Computed values

We ran hybrid DFT (HSE06) on Hf3TiO8 (C2/m) (-2.4% biaxial (001) strain at constant perpendicular cell length) and found that its theoretical E_gap is 4.46 eV.
We ran PET-OMat-S (machine-learned potential) on tetragonal Ag2CdI4 (I-42m) (+2.4% biaxial strain parallel to (100)) (remark: without LO-TO splitting) and found that its maximum zone-center phonon frequency (no LO-TO splitting) is 130 cm^-1.